r2SCAN+rVV10 run on C10H13ClN2O3S in P2_1 finished: n-type DOS effective mass = 5.3 m_e, 300 K effective density of conduction-band states NC = 3e+20 per cm³, energy difference between the first and second conduction bands = 0.00 eV, hole effective mass mp* = 5.1 m_e, hole DOS mass mdh = 6.2 m_e, hole effective density of states (Nv) at 300 K = 3.9e+20 per cm³
r2SCAN+rVV10 run on La4PSbSe2 in P2/m finished: heat of formation = -1.99 eV atom⁻¹
r²SCAN run on AgAl2Au5 in Immm finished: volume-normalised absorption cross-section of a small spherical particle in water over 400–700 nm = 20 μm²/μm³, volume-normalised absorption cross-section of a small spherical particle in water over 700–1350 nm = 2.9 μm²/μm³
r²SCAN run on Cu3Gd2S5Tl in Cmcm finished: mean Bader charge on thallium atoms = 0.67 e, mean Bader charge on gadolinium atoms = 1.86 e, mean Bader charge on copper atoms = 0.46 e, mean Bader charge on sulfur atoms = -1.15 e